Crystal; Space group; Functional; Result
InSnTe; R-3m; r²SCAN; "shear modulus 12 GPa; Young's modulus 30 GPa"
Nb₂Sb₄O₁₅; P2₁; r²SCAN; "depth of the self-trapped hole's level 2.57 eV; hole self-trapping energy 1.129 eV"